Within r2SCAN, Y<sub>3</sub>ZrRh<sub>4</sub> (P4/mmm) is found to have a Drude plasma frequency in the a direction of 3.6 eV and a plasma energy along the c axis of 5.0 eV.
half-Heusler MgNiSb (F-43m) was studied in PBEsol + SOC, where its plasma energy ħω_p equals 5.8 eV, its rms Fermi velocity equals 0.69 ×10⁶ m/s, its N(E<sub>F</sub>) for both spins equals 0.48 per eV per atom, its electron–phonon coupling constant λ equals 0.26, its electron–phonon transport coupling constant λ<sub>tr</sub> equals 0.25 and its median phonon energy weighted by α_tr²F(ω)/ω equals 19 meV.
Within PBEsol, Co6Ge2B (Amm2) is found to have a plasma energy ħω_p per spin of 1.4 eV, a Fermi-level DOS for each spin direction of 0.51 per eV per atom, a λ<sub>ep</sub> in each spin channel of 0.56 and a transport e-ph coupling strength for each spin direction of 0.69.
Mn3B4 (Immm) was studied in PBEsol, where its Drude plasma energy ħω_p in the majority-spin channel equals 2.9 eV, its majority-spin electronic density of states N_↑(E<sub>F</sub>) equals 0.46 per eV per atom, its electron-phonon coupling strength in the majority-spin channel equals 0.88, its transport EPC parameter in the majority spin channel equals 0.91, its minority-spin plasma energy equals 3.1 eV and its minority-spin electronic density of states N_↓(E<sub>F</sub>) equals 0.24 per eV per atom.
Within PBEsol + SOC, Ir<sub>2</sub>ZrIn (I4/mmm) is found to have a plasma energy ħω_p of 5.0 eV, an rms Fermi velocity of 0.78 ×10⁶ m/s, an ω<sub>log</sub> of 13 meV, a λ-weighted rms phonon frequency √⟨ω²⟩ of 16 meV, an Eliashberg function moment 2∫ω α²F(ω) dω of 49 meV² and a phonon energy at which the cumulative electron-phonon coupling λ(ω) reaches half its total of 13 meV.
La<sub>3</sub>Pt<sub>2</sub>CuIn<sub>3</sub> (P-62m) was studied in PBEsol + SOC, where its plasma energy ħω_p equals 3.3 eV, its rms Fermi velocity equals 0.42 ×10⁶ m/s, its N(E<sub>F</sub>) for both spins equals 0.54 per eV per atom, its electron–phonon coupling constant λ equals 0.36, its electron–phonon transport coupling constant λ<sub>tr</sub> equals 0.38 and its median phonon energy weighted by α_tr²F(ω)/ω equals 10 meV.
MgPt<sub>5</sub>As (P4/mmm) was studied in PBEsol + SOC, where its plasma energy ħω_p equals 3.7 eV, its rms Fermi velocity equals 0.42 ×10⁶ m/s, its N(E<sub>F</sub>) for both spins equals 0.46 per eV per atom, its electron–phonon coupling constant λ equals 0.24, its electron–phonon transport coupling constant λ<sub>tr</sub> equals 0.26 and its median phonon energy weighted by α_tr²F(ω)/ω equals 12 meV.
B2 FeSi was studied in r2SCAN, where its plasma energy ħω_p equals 2.2 eV, its rms Fermi velocity equals 0.60 ×10⁶ m/s, its N(E<sub>F</sub>) for both spins equals 0.05 per eV per atom, its electron–phonon coupling constant λ equals 0.06, its electron–phonon transport coupling constant λ<sub>tr</sub> equals 0.07 and its median phonon energy weighted by α_tr²F(ω)/ω equals 15 meV.
Ca2MgPt2 (Immm) was studied in r2SCAN, where its Drude plasma frequency in the a direction equals 5.3 eV, its b-axis plasma energy equals 5.5 eV and its plasma energy along the c axis equals 4.2 eV.
Within r2SCAN, DyMgSn (I4/mmm) is found to have a plasma energy ħω_p of 3.2 eV, an rms Fermi velocity of 0.53 ×10⁶ m/s, an ω<sub>log</sub> of 14 meV, a λ-weighted rms phonon frequency √⟨ω²⟩ of 16 meV, an Eliashberg function moment 2∫ω α²F(ω) dω of 56 meV² and a phonon energy at which the cumulative electron-phonon coupling λ(ω) reaches half its total of 15 meV.
YMgRh (Pnma) was studied in r2SCAN, where its plasma energy ħω_p equals 3.8 eV, its rms Fermi velocity equals 0.48 ×10⁶ m/s, its ω<sub>log</sub> equals 12 meV, its λ-weighted rms phonon frequency √⟨ω²⟩ equals 16 meV, its Eliashberg function moment 2∫ω α²F(ω) dω equals 76 meV² and its phonon energy at which the cumulative electron-phonon coupling λ(ω) reaches half its total equals 13 meV.
Nb3P (P42/n) was studied in PBEsol, where its plasma energy ħω_p equals 2.0 eV, its rms Fermi velocity equals 0.19 ×10⁶ m/s, its N(E<sub>F</sub>) for both spins equals 0.70 per eV per atom, its electron–phonon coupling constant λ equals 0.52, its electron–phonon transport coupling constant λ<sub>tr</sub> equals 0.53 and its median phonon energy weighted by α_tr²F(ω)/ω equals 20 meV.
Y<sub>2</sub>NiIn<sub>8</sub> (P4/mmm) was studied in r2SCAN, where its Drude plasma frequency in the a direction equals 5.5 eV and its plasma energy along the c axis equals 3.6 eV.
Sc<sub>2</sub>MgRh<sub>4</sub>Ga (P4/mmm) was studied in r2SCAN, where its Drude plasma frequency in the a direction equals 4.5 eV and its plasma energy along the c axis equals 4.5 eV.
Within r2SCAN, ScAu2 (I4/mmm) is found to have a plasma energy ħω_p of 4.6 eV, an rms Fermi velocity of 0.67 ×10⁶ m/s, an ω<sub>log</sub> of 12 meV, a λ-weighted rms phonon frequency √⟨ω²⟩ of 17 meV, an Eliashberg function moment 2∫ω α²F(ω) dω of 50 meV² and a phonon energy at which the cumulative electron-phonon coupling λ(ω) reaches half its total of 10 meV.
Within r2SCAN, YCu<sub>2</sub>Si<sub>2</sub> (I4/mmm) is found to have a plasma energy ħω_p of 5.1 eV, an rms Fermi velocity of 0.82 ×10⁶ m/s, an ω<sub>log</sub> of 22 meV, a λ-weighted rms phonon frequency √⟨ω²⟩ of 28 meV, an Eliashberg function moment 2∫ω α²F(ω) dω of 180 meV² and a phonon energy at which the cumulative electron-phonon coupling λ(ω) reaches half its total of 19 meV.
Within r2SCAN, Ti<sub>4</sub>N<sub>3</sub> (Cmmm) is found to have a plasma energy ħω_p of 4.1 eV, an rms Fermi velocity of 0.36 ×10⁶ m/s, an ω<sub>log</sub> of 35 meV, a λ-weighted rms phonon frequency √⟨ω²⟩ of 44 meV, an Eliashberg function moment 2∫ω α²F(ω) dω of 880 meV² and a phonon energy at which the cumulative electron-phonon coupling λ(ω) reaches half its total of 32 meV.
Within r2SCAN, YRhGe2 (Immm) is found to have a plasma energy ħω_p of 3.2 eV, an rms Fermi velocity of 0.56 ×10⁶ m/s, an ω<sub>log</sub> of 14 meV, a λ-weighted rms phonon frequency √⟨ω²⟩ of 16 meV, an Eliashberg function moment 2∫ω α²F(ω) dω of 88 meV² and a phonon energy at which the cumulative electron-phonon coupling λ(ω) reaches half its total of 13 meV.
Within r2SCAN, CaCu5-type LaCu<sub>5</sub> is found to have a Drude plasma frequency in the a direction of 4.1 eV and a plasma energy along the c axis of 6.7 eV.
MgPdSn (F-43m) was studied in r2SCAN, where its plasma energy ħω_p equals 7.6 eV, its rms Fermi velocity equals 1.05 ×10⁶ m/s, its N(E<sub>F</sub>) for both spins equals 0.42 per eV per atom, its electron–phonon coupling constant λ equals 0.34, its electron–phonon transport coupling constant λ<sub>tr</sub> equals 0.33 and its median phonon energy weighted by α_tr²F(ω)/ω equals 14 meV.
Pd<sub>2</sub>B (Pnnm) was studied in r2SCAN, where its plasma energy ħω_p equals 5.8 eV, its rms Fermi velocity equals 0.79 ×10⁶ m/s, its ω<sub>log</sub> equals 14 meV, its λ-weighted rms phonon frequency √⟨ω²⟩ equals 27 meV, its Eliashberg function moment 2∫ω α²F(ω) dω equals 250 meV² and its phonon energy at which the cumulative electron-phonon coupling λ(ω) reaches half its total equals 11 meV.
V<sub>3</sub>B<sub>2</sub> (P4/mbm) was studied in r2SCAN, where its Drude plasma frequency in the a direction equals 3.7 eV and its plasma energy along the c axis equals 4.8 eV.
Nb<sub>3</sub>Ru<sub>5</sub>B<sub>2</sub> (P4/mbm) was studied in r2SCAN, where its plasma energy ħω_p equals 2.7 eV, its rms Fermi velocity equals 0.43 ×10⁶ m/s, its ω<sub>log</sub> equals 14 meV, its λ-weighted rms phonon frequency √⟨ω²⟩ equals 18 meV, its Eliashberg function moment 2∫ω α²F(ω) dω equals 160 meV² and its phonon energy at which the cumulative electron-phonon coupling λ(ω) reaches half its total equals 12 meV.
YNi2Ge2 (I4/mmm) was studied in r2SCAN, where its plasma energy ħω_p equals 4.9 eV, its rms Fermi velocity equals 0.51 ×10⁶ m/s, its N(E<sub>F</sub>) for both spins equals 0.56 per eV per atom, its electron–phonon coupling constant λ equals 0.44, its electron–phonon transport coupling constant λ<sub>tr</sub> equals 0.47 and its median phonon energy weighted by α_tr²F(ω)/ω equals 12 meV.
Within r2SCAN, SrRh<sub>6</sub>SiAs<sub>3</sub> (P-6m2) is found to have a plasma energy ħω_p of 3.4 eV, an rms Fermi velocity of 0.38 ×10⁶ m/s, a N(E<sub>F</sub>) for both spins of 0.47 per eV per atom, an electron–phonon coupling constant λ of 0.37, an electron–phonon transport coupling constant λ<sub>tr</sub> of 0.36 and a median phonon energy weighted by α_tr²F(ω)/ω of 18 meV.
Mg<sub>2</sub>TiRh<sub>5</sub>B<sub>2</sub> (P4/mbm) was studied in r2SCAN, where its Drude plasma frequency in the a direction equals 2.9 eV and its plasma energy along the c axis equals 4.5 eV.
BaPtIn<sub>2</sub> (Cmcm) was studied in r2SCAN, where its plasma energy ħω_p equals 3.8 eV, its rms Fermi velocity equals 0.61 ×10⁶ m/s, its N(E<sub>F</sub>) for both spins equals 0.40 per eV per atom, its electron–phonon coupling constant λ equals 0.36, its electron–phonon transport coupling constant λ<sub>tr</sub> equals 0.36 and its median phonon energy weighted by α_tr²F(ω)/ω equals 8.9 meV.
Rb2Hg7 (P-3m1) was studied in PBEsol + SOC, where its plasma energy ħω_p equals 4.0 eV, its rms Fermi velocity equals 0.73 ×10⁶ m/s, its N(E<sub>F</sub>) for both spins equals 0.33 per eV per atom, its electron–phonon coupling constant λ equals 0.73, its electron–phonon transport coupling constant λ<sub>tr</sub> equals 0.75 and its median phonon energy weighted by α_tr²F(ω)/ω equals 3.6 meV.
Within r2SCAN, WRu<sub>3</sub> (P6<sub>3</sub>/mmc) is found to have a Drude plasma frequency in the a direction of 5.0 eV and a plasma energy along the c axis of 6.8 eV.
Within PBEsol, Heusler Cu<sub>2</sub>MnIn is found to have a Drude plasma energy ħω_p in the majority-spin channel of 6.0 eV, a majority-spin electronic density of states N_↑(E<sub>F</sub>) of 0.16 per eV per atom, an electron-phonon coupling strength in the majority-spin channel of 0.28, a transport EPC parameter in the majority spin channel of 0.33, a minority-spin plasma energy of 2.9 eV and a minority-spin electronic density of states N_↓(E<sub>F</sub>) of 0.18 per eV per atom.
NiGa<sub>2</sub> (I4/mmm) was studied in r2SCAN, where its Drude plasma frequency in the a direction equals 7.2 eV and its plasma energy along the c axis equals 5.8 eV.
TaW<sub>3</sub> (P2/m) was studied in r2SCAN, where its plasma energy ħω_p equals 6.4 eV, its rms Fermi velocity equals 0.88 ×10⁶ m/s, its N(E<sub>F</sub>) for both spins equals 0.33 per eV per atom, its electron–phonon coupling constant λ equals 0.17, its electron–phonon transport coupling constant λ<sub>tr</sub> equals 0.17 and its median phonon energy weighted by α_tr²F(ω)/ω equals 20 meV.